DFT results

Crystal; Case; Theory; Result
product complex of the gas-phase protolysis Co(Me-amd)2 + HCl → Co(Me-amd)Cl + HMe-amd; "quartet; HMe-amd: N,N'-dimethylacetamidine, Me-amd: N,N'-dimethylacetamidinate"; ωB97X-D3(BJ); "entropy at 298 K and 1 bar relative to the separated reactants -135.2 J/(mol K); total Hirshfeld charge on the first reactant's atoms 0.25 e; net spin population on the first reactant's atoms 2.92"
the product complex of the gas-phase ligand exchange W(CH3)3F3 + Al(CH3)3 → W(CH3)4F2 + Al(CH3)2F; singlet; ωB97X-D3(BJ); "entropy at 298 K and 1 bar relative to the separated reactants -204.3 J/(mol K); F-Al distance (additional bond between the two reactants) 1.81 Å; F-Al Mayer bond order (additional bond between the two reactants) 0.62; total Hirshfeld charge on the first reactant's atoms -0.01 e"
the product complex of the gas-phase ligand exchange In(CH3)3 + SnCl4 → In(CH3)2Cl + Sn(CH3)Cl3; singlet; ωB97X-D3(BJ); "entropy at 298 K and 1 bar relative to the separated reactants -164.0 J/(mol K); In-Cl distance (additional bond between the two reactants) 2.67 Å; In-Cl Mayer bond order (additional bond between the two reactants) 0.35; total Hirshfeld charge on the first reactant's atoms 0.24 e"
product complex for the gas-phase ligand-exchange reaction GaF3 + Ga(CH3)3 → Ga(CH3)F2 + Ga(CH3)2F; S = 0; ωB97X-D3(BJ); "entropy at 298 K and 1 bar relative to the separated reactants -164.8 J/(mol K); F-Ga distance (additional bond between the two reactants) 1.99 Å; F-Ga Mayer bond order (additional bond between the two reactants) 0.43; total Hirshfeld charge on the first reactant's atoms -0.20 e"
reactant complex of the gas-phase ligand exchange Hf(N(CH3)2)4 + SiCl4 → Hf(N(CH3)2)3Cl + SiCl3N(CH3)2; S = 0; ωB97X-D3(BJ); "entropy at 298 K and 1 bar relative to the separated reactants -224.7 J/(mol K); Hf-Cl distance (additional bond between the two reactants) 2.83 Å; Hf-Cl Mayer bond order (additional bond between the two reactants) 0.29; total Hirshfeld charge on the first reactant's atoms 0.04 e"
association complex formed by GaF3 and SiH(CH3)3 in the gas phase before they exchange ligands to yield GaHF2 and SiF(CH3)3; S = 0; ωB97X-D3(BJ); "entropy at 298 K and 1 bar relative to the separated reactants -136.8 J/(mol K); Ga-Si distance (additional bond between the two reactants) 2.99 Å; Ga-Si Mayer bond order (additional bond between the two reactants) 0.15; total Hirshfeld charge on the first reactant's atoms -0.27 e"
pre-reaction complex for the gas-phase abstraction reaction Ti(CH3)Cl3 + O → Ti(CH2)Cl3 + OH; S = 1; ωB97X-D3(BJ); "entropy at 298 K and 1 bar relative to the separated reactants -96.6 J/(mol K); Ti-O distance (additional bond between the two reactants) 1.80 Å; Ti-O Mayer bond order (additional bond between the two reactants) 1.18; total Hirshfeld charge on the first reactant's atoms 0.19 e; net spin population on the first reactant's atoms 1.11"
pre-reactive complex in the gas-phase insertion reaction of Nb(CH3)3Cl2 with SiCl2 to give Nb(SiCl2CH3)(CH3)2Cl2; S = 0; ωB97X-D3(BJ); "entropy at 298 K and 1 bar relative to the separated reactants -173.6 J/(mol K); Nb-Cl distance (additional bond between the two reactants) 2.81 Å; Nb-Cl Mayer bond order (additional bond between the two reactants) 0.41; Cl-Si distance (additional bond between the two reactants) 2.37 Å; Cl-Si Mayer bond order (additional bond between the two reactants) 0.59; total Hirshfeld charge on the first reactant's atoms 0.10 e"